Within r²SCAN, HfO2:Mn (Pca2₁, 9.38% cation-site substitution, 4.69% of O sites vacant for charge balance) (stress-free, one quasi-random Hf29Mn3O61 cell, single domain, axis 1 the long one and 3 along the polarization as counted from fluorite) (remark: not checked against measurements; the polar phase is strongly distorted) is found to have an e33 of 0.69 C/m2, an e31 of 0.53 C/m2, an e32 of -0.53 C/m2, an e15 of -0.02 C/m2 and an e24 of 0.87 C/m2.

Within harmonic transition-state theory on RPBE//rev-vdW-DF2, the H-transfer step from adsorbed NH2 to the Mo(110) surface, NH2* → NH* + H* is found to have a log10(k_f/s⁻¹) at 200 °C of 8.2, a log10(k_f/s⁻¹) at 300 °C of 9.1, a log10(k_f/s⁻¹) at 400 °C of 9.7 and a log10 of the reverse rate constant in s⁻¹ at 300 °C, per site at unit coverages of 0.9.

the C–Zn pair (neutral atoms, isolated) (lowest electronic state found, relative to the separate atoms) was studied in scalar-relativistic Hartree-Fock (remark: not checked against measurements), where its energy relative to the separated atoms at R = 0.125 Å equals 8706.0 eV, its energy relative to the separated atoms at R = 0.15 Å equals 6294.6 eV, its energy relative to the separated atoms at R = 0.2 Å equals 3565.2 eV, its energy relative to the separated atoms at R = 0.25 Å equals 2200.3 eV, its energy relative to the separated atoms at R = 0.3 Å equals 1460.0 eV and its energy relative to the separated atoms at R = 0.35 Å equals 1022.9 eV.

Within r2SCAN+rVV10, Ge-substituted Pca2₁ Hf0.5Zr0.5O2, 6.25% of cation sites ((111) film at +2% biaxial strain, one quasi-random Hf15Zr15Ge2O64 cell, uniform polarization reversal with the polar and spacer layers swapping roles) (remark: this method missed its lab check; another path to the same state is lower; real films switch at far lower fields) is found to have an E_c (intrinsic, max. path slope, forward) of 8.3 MV/cm and a homogeneous-switching coercive field from the path's steepest slope, backward of 8.4 MV/cm.

the aqueous cleavage of the Si-Si bond of SiH(OH)-SiH2 in the ring SiH(OH)(SiH2)3 (a cluster model of amorphous silicon) by F⁻ (3 further explicit waters, etchant at 1 mol/L, associative path) was studied in DLPNO-CCSD(T)/CBS//B3LYP-D4 plus ωB97M-V/SMD solvation (remark: this method missed its lab check; in ωB97M-V/SMD it lies below a neighboring minimum, so is no barrier from that side), where its ΔG_TS2 (Si-Si breaking, T = 25 °C, relative to the free reactants) equals 23.1 kJ/mol.

Sulfur on the oxygen site in zeta-Nb2O5 (on the 8f site with 2 Nb neighbours at a mean 1.94 Å) was studied in r2SCAN with HSE06 band edges (remark: such peaks were too low in GaN), where its PL band maximum ħω_max for radiative capture of a VBM hole in charge state +4 equals 0.77 eV.

Within HSE06 on r2SCAN geometries, a Zn atom (neighbours O at 1.97, 1.99, 2.08, 2.11 and 2.27 Å; H at 1.83 Å; nearest metal Zn at 3.12 Å; 1.83 Å from the defect) at interstitial H (charge 0; as H on metal; nearest metals Zn at 1.8 Å, Ga at 2.0 Å, Zn at 2.7 Å, In at 3.1 Å and Ga at 3.1 Å) in a-InGaZnO4 (cooling rate 270 K/ps) (remark: a learned potential made the glass; the structure isn't a minimum in HSE06; this form is never the stable one in HSE06) is found to have a s-like net spin within the atom's PAW radius of -0.010 electrons, a p-orbital spin population in the atom's PAW sphere of 0.004 electrons and an on-site d spin population (PAW sphere) of 0.051 electrons.

Within ωB97M-V//ωB97X-D3(BJ), the gas-phase dissociation Cu(nacnac)(CO)⁺ → Cu(CO)⁺ + nacnac (nacnac: N,N'-dimethyl-2,4-pentanediiminato) (remark: not checked against measurements) is found to have an E_diss at 0 K of 4.24 eV.

An O atom (bonded to 2 In and 1 Ga; 2.54 Å from the defect) at interstitial H (charge -1; as a hydroxyl; nearest metals Ga at 2.5 Å, In at 2.6 Å, In at 2.7 Å, Ga at 2.8 Å and In at 3.1 Å) in In-Ga-Zn oxide (amorphous, 4:1:1 metal atomic ratio) was studied in HSE06 on r2SCAN geometries (remark: such values missed their lab check; a learned potential made the glass; metals trap two of the electrons, and in HSE06 such forms are almost never as stable as charge +1; includes a lasting rearrangement of the glass), where its ¹⁷O quadrupole coupling C_Q (eQV_zz/h) equals 5.76 MHz.

The reaction Rh(acac)* + Hacac(g) → Rh(acac)2* + 0.5 H2(g) at the added Rh atom (originally bonded to 3 Rh) on Rh(111) with an adatom (1.55 nm² cell) was studied in rev-vdW-DF2//r2SCAN+rVV10 (remark: not checked against measurements; its electronic state is in doubt; r2SCAN+rVV10's magnetism here may be an artefact), where its reaction energy ΔE for taking up the ligand equals -1.85 eV.

Within r²SCAN, 4H-SiC (P63mc) doped with tin to 1.3×10²¹ cm⁻³ (2.78% of the silicon sites) (periodic array of neutral dopants, site beside 4 C (hexagonal), at the undoped r2SCAN lattice, site symmetry 3m, no spin-orbit coupling) (remark: not checked against measurements; another form is close in energy, and other methods may prefer it) is found to have a host-band free-carrier density normalised to the dopant density of 0.00.

Within ωB97M-V//ωB97X-D3(BJ), gaseous Mg(NMe2) (name: (dimethylamido)magnesium) is found to have a proportion of Mg 3s character in the extra electron's orbital in the optimised anion structure of 77 %, a proportion of N 2p character in the extra electron's orbital in the optimised anion structure of 5 %, a proportion of N 2s character in the extra electron's orbital in the optimised anion structure of 4 %, a proportion of the added electron's orbital lying outside the occupied shells of the free atoms at the optimized anion geometry of 13 % and a root-mean-square orbital radius r_rms of the excess electron (relaxed anion) of 2.4 Å.

the gas-phase reaction GeMe3(NEt2) → GeMe3 + NEt2 was studied in a collision-limit estimate on CCSD(T)//PBE0-D3(BJ) (remark: not checked against measurements), where its log10 of the upper-bound first-order rate constant (s⁻¹) in the high-pressure limit at 200 °C equals -15.7, its log10 of the upper-bound first-order rate constant (s⁻¹) in the high-pressure limit at 300 °C equals -9.5 and its log10 of the upper-bound first-order rate constant (s⁻¹) in the high-pressure limit at 400 °C equals -5.2.

Carbon on the nitrogen site paired with lithium on the aluminum site in w-AlN (in its lowest form at each charge) was studied in HSE (remark: the pair may not be bound; not checked against measurements), where its defect relaxation volume in charge state -3 at E_F = E_VBM equals 9.9 Å3, its relaxation volume ΔV_rel of the -3 charge state, Fermi energy at the conduction band edge equals -11.1 Å3, its linear strain dependence of the formation energy under in-plane biaxial tension on (001), defect charge -3, Fermi level pinned at the valence band edge equals -614 meV/% and its slope of defect formation energy vs. tensile strain, uniaxial stress along [100], charge -3, Fermi level at the valence band edge equals -218 meV/%.

The ligand transfer F* + HI → I* + HF, which hands I to a top Si atom (originally bonded to 3 O and 1 F) on α-cristobalite SiO2(101) with 4.9 F per nm² (1.63 nm² cell) was studied in ωB97M-V//r2SCAN+rVV10 with a CCSD(T) cluster correction (remark: not checked against measurements), where its E_ads of the reactant prior to reaction (more negative = stronger binding) equals -0.24 eV, its net reaction energy including product desorption, relative to the separated reactants equals 0.77 eV, its E(adsorbed products) − E(separated reactants) equals 0.58 eV and its ΔE_des of the gaseous product equals 0.19 eV.

Within r²SCAN, diffusion of interstitial hydrogen in orthorhombic Mo2C [Pbcn, orthorhombic] (remark: not checked against measurements) is found to have a migration energy E_m along [001] excluding zero-point energy of 0.55 eV and an E_m along [001] (with ZPE) of 0.62 eV.

the aqueous cleavage of the Ge-Si bond of Ge(OSiH3)2(SiH3)-SiH3 (a cluster model of SiGe under its native oxide) by F⁻ (3 further explicit waters, etchant at 1 mol/L, associative path) was studied in LC-ωPBE-D3(BJ)/SMD//B3LYP-D4 (remark: this method missed its lab check; the change with temperature is unreliable; B3LYP-D4 and ωB97M-V disagree, so the saddle may be misplaced; ωB97M-V's barriers for Ge and SiGe are far above those from measured etch rates), where its common logarithm of the transition-state theory (TST) rate per bond per second in 1 molar etchant at 80 °C equals -11.2.

A hydroxyl's O at interstitial H (charge +1) in amorphous In-Ga-Zn oxide (In:Ga:Zn = 2:3:1) was studied in LAK on r2SCAN geometries (remark: such values missed their lab check; a learned potential made the glass; some sites include a lasting rearrangement of the glass), where its site-averaged magnitude of C_Q for ¹⁷O (8 sites) equals 6.05 MHz, its minimum magnitude of the ¹⁷O quadrupolar coupling constant C_Q over 8 sites equals 5.28 MHz, its greatest magnitude of C_Q = e²qQ/h for ¹⁷O among 8 sites equals 6.90 MHz and its standard deviation (1σ) of the magnitude of the ¹⁷O quadrupolar coupling constant C_Q over 8 sites equals 0.49 MHz.

Within ωB97M-V//r2SCAN+rVV10, AlCl3 adsorbed on fluorinated anatase TiO2(001), with 4.7 terminal F per nm² (coverage 0.78 per nm², intact) (remark: not checked against measurements; the real surface's reconstruction is left out; counts from the monomer, though the vapour can be largely dimers) is found to have an adsorbate binding energy E_b (more negative = stronger binding) of -1.82 eV.

Within ωB97M-V//ωB97X-D3(BJ), Cl atom elimination from HfCl(OH)2 upon gas-phase electron capture to leave the Hf(OH)2⁻ anion (remark: not checked against measurements) is found to have a thermochemical threshold at 0 K of 4.93 eV.

Within ωB97M-V//ωB97X-D3(BJ), the reaction MgI⁺(g) → Mg⁺(g) + I(g) (remark: not checked against measurements) is found to have an E_diss at 0 K of 2.01 eV.

Within rev-vdW-DF2//r2SCAN+rVV10, the reaction HfCl4 → HfCl3* + Cl* at a full inhibitor layer of dichlorodimethylsilane (bound by SiMe2Cl2 → SiC2H6* + 2 Cl*; 2.0 per nm²) on bare W(110) (1.48 nm² cell) (remark: not checked against measurements; the inhibitors move aside, over an unknown barrier) is found to have a reaction energy from the separated reactants to the adsorbed products of -0.69 eV.

Within r2SCAN + transition-state theory with a kT/h prefactor, a Si dangling bond (backed by three Si) near the interface of SiO2 on Si0.75Ge0.25(001) strained to Si (0.8 Å into the Si0.75Ge0.25 from interface 2, total charge 0, reaction: Si-H → H in one of that atom's back bonds) (remark: one path at one site in one model; the same calculation in HSE06 missed its lab check) is found to have a lg(k_f/s⁻¹), ZPE-corrected, at 125 °C of -7.6, a lg(k_f/s⁻¹), ZPE-corrected, at 400 °C of 1.0, a log10 of the ZPE-corrected reverse rate constant in s⁻¹ at 125 °C of 9.9 and a log10 of the ZPE-corrected reverse rate constant in s⁻¹ at 400 °C of 11.4.

Within r2SCAN+rVV10, the reaction Si-O + HF → Si-F + H-O of one molecule with one Si-O bond in Si4O5N2 (amorphous) (at one 1.64 Å bond picked for a low transition state, with the attacked Si bonded to 3 O and 1 N, and the leaving O to 2 Si at an angle of 94° to the bond) (remark: a learned potential made the glass) is found to have a zero-point contribution to the precursor-state energy (referenced to the gas-phase molecule and pristine glass) of 0.07 eV, a ZPE of the transition state minus that of the free gas and the empty glass of -0.01 eV and a ΔZPE of reaction (vs. free molecule + bare glass) of 0.11 eV.